Simulation summary

Calculations on interstitial O near the SiO₂/4H-SiC interfaces on both polar faces (model 3) (2.8 Å into the amorphous SiO2 from interface 1, the Si face, (0001), of 4H-SiC against SiO2, bonded to 2 Si at charge 0, bonded to 2 Si at charge -2) with HISS (remark: one site in one model; the same calculation in HSE06 missed its lab check) yield an ε(-1/-2) − E_VBM, 4H-SiC of 2.50 eV.

With r2SCAN, we obtain for interstitial C near the interface of Al2O3 on 4H-SiC(0001) (5.4 Å into the 4H-SiC from interface 2, the C face, (000-1), of 4H-SiC against Al2O3, bonded to 1 C + 2 Si at charge +2, bonded to 4 Si at charge -2) (remark: one site in one model; the defect moves or rebonds away from this site; its depth differs with its charge; the same calculation in HSE06 missed its lab check) an ε(-1/-2) − E_VBM, 4H-SiC of 2.29 eV.